First-principles data

Within r2SCAN with HSE06 band edges, N on O's site in La2O2Se (P-3m1) (in the growth that favours it most) is found to have an E_f(q = 0, EF = E_VBM) of 1.32 eV.

Ca on Bi's site in Ca2BiVO6 (Cmc21) (in the growth that favours it most) was studied in r2SCAN with HSE06 band edges, where its E_f(q = 0, EF = E_VBM) equals 0.85 eV.

C substituting for O in Aurivillius-phase Bi₂W₂O₉ (Pbcn, #60) (8d (0.25, 0.01, 0.41), at the defect's most favourable chemical potentials) was studied in r2SCAN with HSE06 band edges (remark: further charges may be stable), where its E_f(q = +2, EF = E_VBM) equals -0.24 eV.

Ba on the Ca site in monoclinic Ba₂Ca(BO₃)₂ (C2/m, #12) (at the allowed chemical potentials that minimize its formation energy) was studied in r2SCAN with HSE06 band edges, where its E_f(q = 0, EF = E_VBM) equals 0.93 eV, its E_f(q = -1, EF = E_VBM) equals 6.43 eV and its E_f(q = -2, EF = E_VBM) equals 12.37 eV.

Vanadium on the Ir site in monoclinic IrV₃O₉ (C2/c, #15) (at the allowed chemical potentials that minimize its formation energy) was studied in r2SCAN with HSE06 band edges, where its E_f(q = 0, EF = E_VBM) equals 0.09 eV.

Within r2SCAN with HSE06 band edges, Mn on Nb's site in Nb9O21(PO4) (I-4) (site 8g at 0.11 0.22 -0.01, in the growth that favours it most) (remark: further charges may be stable; By its imaginary polar vibration the perfect crystal would distort at 0 K, and these numbers are for the undistorted form) is found to have an E_f(q = +2, EF = E_VBM) of 0.67 eV, an E_f(q = +1, EF = E_VBM) of 1.59 eV, an E_f(q = 0, EF = E_VBM) of 2.55 eV, an E_f(q = -1, EF = E_VBM) of 3.40 eV and an E_f(q = -2, EF = E_VBM) of 5.88 eV.

S substituting for O in rhombohedral Ga₃O₃(PO₄) (R3m, #160) (9b (0.21 0.79 0.77), allowed μi giving the lowest defect E_form) was studied in r2SCAN with HSE06 band edges (remark: further charges may be stable), where its E_f(q = +1, EF = E_VBM) equals -0.31 eV.

Mn on Sr's site in Ba3Sr3Sb2N2 (P63/mmc) (in the growth that favours it most) was studied in r2SCAN+rVV10 with HSE06 band edges (remark: further charges may be stable), where its E_f(q = +3, EF = E_VBM) equals 0.77 eV, its E_f(q = +2, EF = E_VBM) equals 0.56 eV, its E_f(q = +1, EF = E_VBM) equals 0.69 eV, its E_f(q = 0, EF = E_VBM) equals 0.90 eV and its E_f(q = -1, EF = E_VBM) equals 2.35 eV.

Nb on Ga's site in Sr2GaNbO6 (I4/m) (in the growth that favours it most) was studied in r2SCAN with HSE06 band edges (remark: further charges may be stable), where its E_f(q = +2, EF = E_VBM) equals -6.75 eV, its E_f(q = +1, EF = E_VBM) equals -2.76 eV, its E_f(q = 0, EF = E_VBM) equals 1.34 eV and its E_f(q = -1, EF = E_VBM) equals 5.59 eV.

Cl substituting for O in orthorhombic barium metaniobate (BaNb₂O₆) (Pbam, #55) (Wyckoff site 4h, x = 0.2, y = 0.54, z = 0.5, growth conditions giving the lowest defect formation energy) was studied in r2SCAN with HSE06 band edges (remark: further charges may be stable), where its E_f(q = +1, EF = E_VBM) equals -1.50 eV and its E_f(q = 0, EF = E_VBM) equals 2.15 eV.

Within r2SCAN with HSE06 band edges, C on O's site in TbPO4 (I41/amd) (in the growth that favours it most) (remark: further charges may be stable) is found to have an E_f(q = +3, EF = E_VBM) of -0.33 eV.

Within r2SCAN with HSE06 band edges, Ba on the Tm site in double perovskite Ba₂TmNbO₆ (at the allowed chemical potentials that minimize its formation energy) (remark: further charges may be stable) is found to have an E_f(q = -1, EF = E_VBM) of 3.66 eV.

Zn on Mg's site in Mg3ZnO4 (Cmmm) (site 2a at 0 0 0, in the growth that favours it most) was studied in r2SCAN with HSE06 band edges, where its E_f(q = +1, EF = E_VBM) equals -0.63 eV and its E_f(q = 0, EF = E_VBM) equals 0.17 eV.

La substituting for Ba in trigonal BaSrZn₂O₂Se₂ (P3m1, #156) (at the allowed chemical potentials that minimize its formation energy) was studied in r2SCAN with HSE06 band edges (remark: further charges may be stable), where its E_f(q = +1, EF = E_VBM) equals -2.12 eV and its E_f(q = 0, EF = E_VBM) equals 0.99 eV.

H vacancy in K2Zn(H2P2O7)2·2H2O (P-1) (site 2i at 0.45 0.23 0.43, in the growth that favours it most) was studied in r2SCAN with HSE06 band edges, where its E_f(q = +1, EF = E_VBM) equals 0.94 eV, its E_f(q = 0, EF = E_VBM) equals 2.04 eV and its E_f(q = -1, EF = E_VBM) equals 3.92 eV.

A native Ba interstitial in orthorhombic BT4 (BaTi₄O₉) (Pmmn, #59) (at the allowed chemical potentials that minimize its formation energy) was studied in r2SCAN with HSE06 band edges (remark: further charges may be stable), where its E_f(q = +2, EF = E_VBM) equals -3.91 eV and its E_f(q = +1, EF = E_VBM) equals 0.00 eV.

An interstitial Al atom in cassiterite (tin(IV) oxide) (at the allowed chemical potentials that minimize its formation energy) was studied in r2SCAN with HSE06 band edges (remark: further charges may be stable), where its E_f(q = +1, EF = E_VBM) equals 0.11 eV.

Ti on Bi's site in Bi4Ti3O12 (Pc) (site 2a at 0.45 0.25 0.74, in the growth that favours it most) was studied in r2SCAN with HSE06 band edges, where its E_f(q = +1, EF = E_VBM) equals -1.00 eV.

La on W's site in 2H-WS2 (P63/mmc) (in the growth that favours it most) was studied in r2SCAN+rVV10 with HSE06 band edges, where its E_f(q = -1, EF = E_VBM) equals 6.46 eV.

Within r2SCAN with HSE06 band edges, Ti on the Pb site in tetragonal lead titanium oxide (at the allowed chemical potentials that minimize its formation energy) (remark: further charges may be stable) is found to have an E_f(q = +2, EF = E_VBM) of -1.55 eV and an E_f(q = +1, EF = E_VBM) of 0.28 eV.

A native Cd interstitial in rhombohedral TlCd(NO₂)₃ (R3, #146) (at the chemical potentials of the host's decomposition phases) was studied in r2SCAN with HSE06 band edges (remark: further charges may be stable), where its E_f(q = +2, EF = E_VBM) equals -0.17 eV.

Nb on the Al site in cubic barium aluminum niobate (Ba₂AlNbO₆) (Fm3̄m, #225) (at the allowed chemical potentials that minimize its formation energy) was studied in r2SCAN with HSE06 band edges (remark: further charges may be stable), where its E_f(q = +2, EF = E_VBM) equals -6.76 eV, its E_f(q = +1, EF = E_VBM) equals -3.04 eV, its E_f(q = 0, EF = E_VBM) equals 0.76 eV and its E_f(q = -1, EF = E_VBM) equals 4.62 eV.

Within r2SCAN with HSE06 band edges, La on Ba's site in CsBa2Ta3O10 (P4/mmm) (in the growth that favours it most) (remark: further charges may be stable; Its formation energy is below zero at every Fermi level, so either the crystal takes up this defect in bulk, or a competing phase that would limit it isn't listed) is found to have an E_f(q = +1, EF = E_VBM) of -3.81 eV and an E_f(q = 0, EF = E_VBM) of -0.44 eV.

Within r2SCAN with HSE06 band edges, C substituting for O in orthorhombic lanthanum(III) selenite (La₂(SeO₃)₃) (Pnma, #62) (8d (0.06, 0.66, 0.76), at the defect's most favourable chemical potentials) (remark: further charges may be stable) is found to have an E_f(q = +2, EF = E_VBM) of -0.25 eV.

Mn substituting for Zn in cubic Cd₃ZnS₄ (P4̄3m, #215) (at the allowed chemical potentials that minimize its formation energy) was studied in r2SCAN with HSE06 band edges, where its E_f(q = +3, EF = E_VBM) equals 0.63 eV, its E_f(q = +2, EF = E_VBM) equals 0.01 eV, its E_f(q = +1, EF = E_VBM) equals -0.20 eV and its E_f(q = 0, EF = E_VBM) equals 0.00 eV.

Ni substituting for Ta in double perovskite Sr₂InTaO₆ (at the allowed chemical potentials that minimize its formation energy) was studied in r2SCAN with HSE06 band edges (remark: further charges may be stable), where its E_f(q = +2, EF = E_VBM) equals 0.44 eV.

Sc vacancy in BiScO3 (R3c) (in the growth that favours it most) was studied in r2SCAN with HSE06 band edges, where its E_f(q = +3, EF = E_VBM) equals 1.87 eV.

Ni on Zr's site in ZrO2 (Pca21) (in the growth that favours it most) was studied in r2SCAN with HSE06 band edges (remark: further charges may be stable), where its E_f(q = +2, EF = E_VBM) equals 0.53 eV and its E_f(q = +1, EF = E_VBM) equals 1.64 eV.

Ni substituting for In in tetragonal AgIn₃P₂Te₂ (P4̄m2, #115) (1d (0, 0, 0.5), growth limit minimizing the defect's ΔHf) was studied in r2SCAN+rVV10 with HSE06 band edges (remark: further charges may be stable), where its E_f(q = -1, EF = E_VBM) equals 2.06 eV.

Within r2SCAN+rVV10 with HSE06 band edges, Co substituting for Pb in B1 lead monotelluride (at the allowed chemical potentials that minimize its formation energy) (remark: further charges may be stable) is found to have an E_f(q = 0, EF = E_VBM) of 1.30 eV and an E_f(q = -1, EF = E_VBM) of 2.10 eV.

Within r2SCAN with HSE06 band edges, Al on the In site in trigonal Ag₂InAlO₄ (P3̄m1, #164) (at the chemical potentials of the host's decomposition phases) (remark: Its formation energy is below zero at every Fermi level, so either the crystal takes up this defect in bulk, or a competing phase that would limit it isn't listed) is found to have an E_f(q = 0, EF = E_VBM) of -0.64 eV.

A native Al interstitial in cubic GaAl₃P₄ (P4̄3m, #215) (at the allowed chemical potentials that minimize its formation energy) was studied in r2SCAN with HSE06 band edges (remark: further charges may be stable), where its E_f(q = +1, EF = E_VBM) equals 1.63 eV.